DFT results

## Si28B24N54C8H10 model of amorphous SiBCN with 8 at.% hydrogen, one Ar atom, min.-energy site, 1 cell, d(center–nearest atom) = 3.02 Å in pristine glass, min. contact d(Ar···H) = 3.02 Å
r2SCAN on r2SCAN+rVV10 geometries results
remark: not checked against measurements; the glass is a bond-switching model
energy of solution from the gas phase (negative if energetically favourable): -0.11 eV